ZrO₂ glass, reaction Zr-O + HBr → Zr-Br + H-O of one molecule with one Zr-O bond, before reaction, molecule adjacent to a single bond of length 1.96 Å selected for low TS energy, target Zr bound to 6 O, departing O bound to 2 Zr with a bond angle of 146° / r²SCAN+rVV10 (remark: a learned potential made the glass; other bonds change too) / net charge on the attacked Zr by Bader partitioning 2.62 e / partial charge (Bader) on the leaving O -1.33 e / net Bader charge on the reacting molecule's Br -0.14 e / Bader charge of the transferred hydrogen 0.14 e